Simulation summary

- HfTa2Nb2N5 (I4mm): DFT (PBE) DOS within ~0.2 eV of E_F 0.356 states/eV per atom
- CrNbSe4, 2D sheet: DFT (LDA) DOS within ~0.2 eV of E_F 0.467 states/eV per atom, DOS spin polarization near E_F 11.48 %, max. atomic spin moment m_s 2.472 μ_B
- PtCu3 (C2/m), (100)-plane biaxial strain: -0.75%: DFT (PBEsol) DOS within ~0.2 eV of E_F 0.371 states/eV per atom, mean magnitude of the group velocity on the Fermi surface 6.555 10⁵ m/s, elastic strain energy 1.721 meV per atom, half-trace of the in-plane stress tensor (compression negative) -2.723 GPa
- MgW (Cmmm), (001)-plane biaxial strain: -1.5%: DFT (PBEsol) DOS within ~0.2 eV of E_F 0.556 states/eV per atom, mean magnitude of the group velocity on the Fermi surface 5.279 10⁵ m/s, elastic strain energy 10.33 meV per atom, half-trace of the in-plane stress tensor (compression negative) -6.645 GPa
- TaWS3Se (P3m1): PBE+D3(BJ) DOS within ~0.2 eV of E_F 0.426 states/eV per atom
- Pt2Mo-type VNi2 (Immm), +4.5% uniaxial strain along [100]: DFT (r2SCAN) DOS within ~0.2 eV of E_F 0.831 states/eV per atom, mean magnitude of the group velocity on the Fermi surface 3.206 10⁵ m/s
- Co3CdN (Pm-3m): DFT (PBEsol) DOS within ~0.2 eV of E_F 1.010 states/eV per atom, DOS spin polarization near E_F -53.64 %, max. atomic spin moment m_s 0.999 μ_B
- FeB-type MnB (Pnma), +1.5% biaxial strain in the (001) plane: DFT (PBEsol) DOS within ~0.2 eV of E_F 0.563 states/eV per atom, DOS spin polarization near E_F 28.03 %, max. atomic spin moment m_s 1.863 μ_B, half-trace of the in-plane stress tensor (compression negative) 8.360 GPa